DFT results

1. the gas-phase ion-pair formation e⁻ + SbFBr2 → SbFBr⁺ + Br⁻ + e⁻: r2SCAN-D4//ωB97X-D3(BJ) (remark: not checked against measurements) thermodynamic energy threshold E_thr at 0 K 7.98 eV
2. tungsten cluster containing 6 atoms on alpha-cristobalite SiO₂(101), single silanol density 4.9 per nm², lowest-energy non-flat-lying structure: r2SCAN+rVV10 (remark: may include a change of the surface itself) shortest W-W distance in the cluster 2.35 angstrom, d_min to surface O 2.12 angstrom, net atomic charge summed over the cluster, Bader method 0.92 e, Σm_Hirshfeld over the cluster atoms (spin only) 0.0 μB, adhesion energy relative to the free cluster frozen in its supported geometry (positive = bound) 3.63 eV
3. reaction MoO(OH)I₂* + H* → MoOI₂* + H₂O* on the Mo(321) surface: r2SCAN+rVV10//rev-vdW-DF2 (remark: this method puts whole depositions too far uphill; a bond is so stretched that an adsorbate may be little more than its pieces) surface reaction energy ΔE, each adsorbate in its own cell 1.19 eV
4. polar orthorhombic ZrO₂ (space group Pca2_1) with 12.5% of the cations replaced by Y and 6.25% by Mo, 0 GPa, Zr₂₆Y₄Mo₂O₆₄ quasirandom supercell, single configuration, single domain, 1-axis on the long axis, 3-axis on the polarization vector as defined from cubic fluorite: HSE06 (remark: not checked against measurements) stiffness tensor element c11 213 GPa, stiffness tensor element c22 328 GPa, stiffness tensor element c33 334 GPa, stiffness tensor element c23 96 GPa, stiffness tensor element c13 47 GPa, stiffness tensor element c12 72 GPa
5. gas-phase reaction BH2(iPr) → BH3 + propene: ωB97M(2)//PBE0-D3(BJ) (remark: the same calculation in ωB97M-V missed its lab check; the saddle lies below the separated products) one-step enthalpic barrier at 298 K 78.6 kJ mol⁻¹
6. Sm-doped polar orthorhombic Hf₀.₅Zr₀.₅O₂ (Pca2₁) with Sm on 18.8% of cation sites and charge-compensating vacancies on 4.69% of O sites, fully relaxed, single Hf₁₃Zr₁₃Sm₆O₆₁ SQS: PBEsol (remark: not checked against measurements; the polar phase is strongly distorted; a more distorted form of the stress-free polar phase is lower) lattice parameter a 5.255 angstrom, unit-cell parameter b 5.143 angstrom, unit-cell dimension along the c axis 5.154 angstrom
7. non-crystalline In-Zn oxide of metal composition In:Zn = 2:1, Zn atom (bonded to 4 O; 3.73 Å from the defect) at an O vacancy holding one H (charge -1; as H on metal; the missing O was bonded to 3 In; nearest metals In at 2.0 Å, In at 2.0 Å, In at 2.2 Å, In at 3.3 Å and In at 3.8 Å): r2SCAN (remark: such values missed their lab check; a learned potential made the glass; the structure isn't a minimum in HSE06; it may ionize in a larger cell; metals trap two of the electrons, and in HSE06 such forms are almost never as stable as charge +1; includes a lasting rearrangement of the glass) nuclear quadrupole coupling constant C_Q of ⁶⁷Zn 27.9 MHz, quadrupolar asymmetry parameter ηQ 0.50
8. diamond-cubic Ge, Au on a lattice site, net charge -1 e: HSE06 (remark: rough, as its electronic state depends on the k-points; the force constants are rough) on-site force constant of Au along the softest direction 7.2 eV/Å², on-site force constant of Au along the intermediate principal axis 11.1 eV/Å², maximum principal value of the onsite force-constant tensor Φii of the gold atom 11.3 eV/Å²
9. substitutional Ag on the Sn site in freestanding 1T-SnS₂ monolayer: dielectric-dependent range-separated hybrid r2SCAN (remark: the same atoms are lower as another defect; such values missed their lab check) (+/0) level relative to the valence band maximum 1.24 eV, donor ionization energy (+/0) 2.35 eV, (+1/0) charge transition level relative to the vacuum level -6.79 eV
10. amorphous 2:2:1 indium-gallium-zinc oxide, Ga atom (bonded to 4 O; 3.71 Å from the defect) (the higher in shift of 2 such) at interstitial H (charge -1; as H on metal; nearest metals In at 1.9 Å, In at 1.9 Å, Zn at 3.0 Å, Ga at 3.3 Å and In at 3.4 Å): r2SCAN (remark: not checked against measurements; a learned potential made the glass; usually not the lowest form at this charge; without the cell's charged background, about 0.2 eV higher per unit of positive charge; with the core hole its sign may differ) initial-state Ga 1s binding energy relative to the average for gallium in the defect-free film 0.25 eV, Ga 1s binding energy shift without final-state effects, relative to the same atom in the absence of the defect -0.07 eV
11. amorphous Si3N4 with 4.3 NH2 and 4.3 NH per nm², reaction N-H* + Ru(EtCp)(NC4H4) → N-Ru(NC4H4)* + EtCpH (Ru(EtCp)(NC4H4) = (ethylcyclopentadienyl)(pyrrolyl)ruthenium), 1.16 nm² cell: HSE06-D3(BJ)//r2SCAN+rVV10 (remark: r2SCAN+rVV10 missed its lab check on barriers; its edge-sharing tetrahedra may be unusually reactive; one patch of a glass that a learned potential made; the slab has a lower form) activation barrier from the adsorbed state 2.23 eV, TS energy relative to separated reactants 1.17 eV
12. intermetallic Al₃Sc (No. 221), paired Al and Sc vacancies: PBEsol + transition-state theory with r2SCAN vibrations (remark: the same calculation in r2SCAN missed its lab check on diffusion in compounds; a lower path may exist) log10(D_defect / cm² s⁻¹) at 300 °C -17.7
13. the reaction IrF* → Ir* + F* on Ir(211) precovered with 5.5 H per nm², 1.09 nm² cell: rev-vdW-DF2 stretched Ir-F bond length in the TS geometry (bond breaking) 2.87 angstrom, magnitude of the imaginary frequency at the transition state in the rigid-slab approximation 37 1/cm, net atomic Bader charges summed over the adsorbate in the transition state -0.54 e, ZPE correction to the forward barrier -0.01 eV
14. amorphous HfO2 with 6.7 OH per nm², C atom (bonded to 3 H and N; one of 2 alike) of intact adsorbed 1,3-dimethylimidazol-2-ylidene, coverage 0.84 per nm²: HSE06 ΔSCF on r2SCAN+rVV10 geometries (remark: its lab check passed, but had no case like this; one small patch, and a learned potential made the glass) C 1s XPS peak position on a binding-energy scale zeroed at the adsorbate-free surface's vacuum level and calibrated with one measured line 291.03 eV
15. the gas-phase reaction Al(CH2CHCH2)(CH3)2 → Al(CH3) + CH3CH2CHCH2: r2SCAN+rVV10//PBE0-D3(BJ) (remark: the same calculation in ωB97M-V missed its lab check on main-group barriers) enthalpy barrier at 298 K for one step 235.0 kJ mol⁻¹
16. prereaction complex for gas-phase formation of MoO₂(HCOO)Br and HBr from MoO₂Br₂ and HCOOH by protonolysis, spin multiplicity 1: PW6B95-D3(BJ)//ωB97X-D3(BJ) (remark: not checked against measurements) 298 K enthalpy referenced to the isolated reactants -42.6 kJ mol⁻¹
17. amorphous 5:1:6 indium-gallium-zinc oxide, O atom (bonded to 1 In, 1 Ga and 2 Zn; 3.71 Å from the defect) at an O vacancy (charge 0; the missing O was bonded to 2 In and 2 Zn; nearest metals In at 1.6 Å, Zn at 1.8 Å, Zn at 2.1 Å, In at 2.3 Å and Ga at 3.7 Å): LAK on r2SCAN geometries (remark: such values missed their lab check; a learned potential made the glass) nuclear quadrupole coupling constant C_Q of ¹⁷O 3.40 MHz
18. gaseous W(C6H6)2, name: bis(benzene)tungsten: binary-encounter-Bethe (BEB) theory on Hartree-Fock orbitals with an ωB97M-V threshold (remark: not checked against measurements; Hartree-Fock's electronic state may differ from DFT's) Maxwellian electron-impact ionization rate coefficient at Te = 2 eV 1.1e-14 m³/s, Maxwellian electron-impact ionization rate coefficient at Te = 3 eV 3.7e-14 m³/s, Maxwellian electron-impact ionization rate coefficient at Te = 5 eV 1.2e-13 m³/s, Maxwellian electron-impact ionization rate coefficient at Te = 10 eV 3.8e-13 m³/s
19. dissociation of adsorbed CH₃C into adsorbed CH₂C and H on Si/Ti-terminated C54 TiSi₂(131) (a < b < c setting): RPBE//rev-vdW-DF2 ETS − EIS, with the adsorbed reactant as initial state 0.62 eV
20. a 2-atom Co cluster on monolayer WSe2, lowest heaped or upright form: r2SCAN+rVV10 shortest Co-Co distance in the cluster 2.18 angstrom, d_min to surface Se 2.31 angstrom, net atomic charge summed over the cluster, Bader method 0.24 e, Σm_Hirshfeld over the cluster atoms (spin only) 4.0 μB, adhesion energy relative to the free cluster frozen in its supported geometry (positive = bound) 1.93 eV
21. 4H-SiC, interstitial B atom, 4H polytype, charge 0, spin 1/2, about Cs symmetry, nucleus: C with 4 Si at 1.86 to 1.89 Å, 2.81 Å from the atom with the most spin, mean of 2 alike: HSE06 (remark: this charge is never the stable one) ¹³C hyperfine A-tensor eigenvalue closest to zero 16.3 MHz, principal ¹³C hyperfine coupling constant of intermediate magnitude 16.5 MHz, A(¹³C) principal value (largest in magnitude) 21.5 MHz, core-polarization correction to the ¹³C Fermi-contact hyperfine coupling -1.05 MHz
22. gas-phase reaction BCl2(O2CH) → BHCl2 + CO2: transition-state theory on PBE0-D3(BJ) (remark: not checked against measurements) decadic logarithm of k∞ in s⁻¹ at a temperature of 200 °C -4.9, decadic logarithm of k∞ in s⁻¹ at a temperature of 300 °C -1.8, decadic logarithm of k∞ in s⁻¹ at a temperature of 400 °C 0.3
23. [In(H₂O)₆]^3+ + C₂H₂N₃^- <=> [In(C₂H₃N₃)(OH)(H₂O)₄]^2+ + H₂O (aqueous), ligand, in any protonation state: 1,2,3-triazole: LC-ωPBE-D3(BJ)/SMD//B3LYP-D4 with no outer waters (remark: the same calculation in ωB97M-V/SMD missed its lab check; the method's mean absolute error on like measurements is 8.8 log units) log stability constant (log₁₀ K) at 25 °C 17.1
24. amorphous Al2O3 with 7.2 OH per nm², tricarbonyl(cycloheptatriene)molybdenum adsorbed, 1.11 nm² cell: transition-state theory on rev-vdW-DF2//r2SCAN+rVV10 (remark: not checked against measurements; one patch of a glass that a learned potential made; the slab has a lower form) Ea(molecular desorption, 250 °C) in the Arrhenius rate law 0.88 eV, log10 of the molecular desorption rate constant in s⁻¹ at 150 °C 8.4, log10 of the molecular desorption rate constant in s⁻¹ at 250 °C 10.4, log10 of the molecular desorption rate constant in s⁻¹ at 350 °C 11.8, log10 of the molecular desorption rate constant in s⁻¹ at 450 °C 12.7
25. CHCO adsorbed on the W (110) facet: optB88-vdW//rev-vdW-DF2 (remark: the same calculation in rev-vdW-DF2 missed its lab check) formation energy w.r.t. CH₄(g) + H₂O(g) + H₂(g) 0.95 eV
26. BaCu₈As₄ (barium copper arsenide) (No. 87), crystal structure from r2SCAN: PBEsol + Boltzmann transport with a constant relaxation time (remark: the same calculation in r2SCAN missed its lab check on Hall coefficients for a constant mean free path; so anisotropic that a polycrystal's value can lie far from the mean) ordinary RH at 295 K (H ∥ a, low-field limit, negative if electron-like) 4.91 ×10⁻¹⁰ m³/C, ordinary weak-field Hall coefficient at 295 K with the field along the c axis (negative for electron-like carriers) 8.15 ×10⁻¹⁰ m³/C, ordinary Hall coefficient R0 in the weak-field limit at 295 K, averaged over directions (negative for electron-like carriers) 5.99 ×10⁻¹⁰ m³/C
27. aqueous Si-F hydrolysis on post-halogen-etch Si (Si(SiH₃)₃-F cluster) with H₃O⁺ as the acid, 1 further explicit water, etchant at 1 mol/L, direct path with no adduct: DLPNO-CCSD(T)/CBS//B3LYP-D4 plus ωB97M-V/SMD solvation (remark: this method missed its lab check; with so few waters the separated reactants lie too high, so the etchant seems too reactive) ΔG of the reactant complex vs. separated reactants (25 °C) 34.1 kJ mol⁻¹, Gibbs free energy of the product complex relative to the separated reactants at 25 °C 79.3 kJ mol⁻¹
28. gas-phase reaction CuCl(NMe3) → CuCl + NMe3: a collision-limit estimate on ωB97M-V//PBE0-D3(BJ) (remark: not checked against measurements; unsure, as CCSD(T) disagrees) maximum possible log10 k∞ at 200 °C, k∞ in s⁻¹ -1.2, maximum possible log10 k∞ at 300 °C, k∞ in s⁻¹ 2.1, maximum possible log10 k∞ at 400 °C, k∞ in s⁻¹ 4.4
29. a-InGaZnO₄, O atom (bonded to 1 In, 1 Ga and 1 Zn; 1.76 Å from the defect) at interstitial H (charge +1; as a hydroxyl; nearest metals Ga at 2.5 Å, Zn at 2.5 Å, Zn at 2.5 Å, Zn at 2.6 Å and Ga at 3.0 Å): r2SCAN (remark: not checked against measurements; a learned potential made the glass; without the cell's charged background, about 0.2 eV higher per unit of positive charge; with the core hole its sign may differ) initial-state O 1s binding energy relative to the average for oxygen in the defect-free film 0.28 eV, O 1s binding energy shift without final-state effects, relative to the same atom in the absence of the defect 0.55 eV
30. MeSH adsorbed on bare Cu2O(111), adsorbed as the whole molecule, 0.81 per square nanometre: HSE06-D3//r2SCAN+rVV10 (remark: not checked against measurements) adsorption energy, negative when adsorption is favourable -1.69 eV
31. rutile (TiO₂), O vacancy, charge 0, spin 1, about C1 symmetry, nucleus: O with 3 Ti at 1.87 to 2.00 Å, 4.04 Å from the atom with the most spin: r2SCAN on HSE06 geometries atomic spin population (Voronoi partitioning) 0.011 electrons
32. w-Ga₀.₇₅Sc₀.₂₅N:Gd with Gd at 8.33% of cation sites, fully relaxed, single Ga₃₂Sc₁₂Gd₄N₄₈ SQS: HSE06 (remark: the same calculation in r2SCAN+rVV10 missed its lab check) ε∞ (E ⊥ c) 5.48, out-of-plane optical dielectric constant (parallel to c) 5.59